DFT results

Compound; Symmetry; Case; Method; Remark; Result
aqueous [Ga(C2H4NO2)3]; -; "octahedral, singlet, ligand bound by 3 amine N and 3 carboxyl O; ligand, in any protonation state: glycinate"; ωB97M-V/SMD//B3LYP-D4 with no outer waters; -; "ε_HOMO -10.138 eV; E_LUMO (possibly a diffuse state) 0.660 eV; solvation energy from a continuum solvent model -250.1 kJ/mol; molecular dipole moment 13.93 D"
amorphous SiO2 with a surface fluorine density of 4.1 nm⁻²; -; C atom (bonded to 2 H, C and P) of intact adsorbed BuPO3H2, coverage 0.69 per nm²; HSE06 ΔSCF on r2SCAN+rVV10 geometries; "its lab check passed, but had no case like this; one small patch, and a learned potential made the glass; the surface is metastable, as it has a lower form"; C 1s core-level binding energy (CLBE, from the surface's pre-adsorption vacuum level, aligned to one measured peak) 291.85 eV
cubic BAs; F-43m; Ru on B's site; r2SCAN with HSE06 band edges; unreliable, as a larger cell changes the relaxation energy greatly; relaxation energy E_rel (hole capture, initial charge 0) 0.28 eV
second saddle point on the aqueous H2O2 oxidation pathway of the Si-Ge bond of Si(GeH3)(OH)2-GeH3, a cluster model of SiGe; -; "4 further explicit waters, etchant at 1 mol/L, multistep oxidation; at this point: Ge-O forms, Si-Ge breaks, O-O breaks and 2 H transfers"; B3LYP-D4/C-PCM; -; "d(Si–Ge) for the bond to the leaving group 2.554 angstrom; magnitude of the imaginary wavenumber 381 cm-1"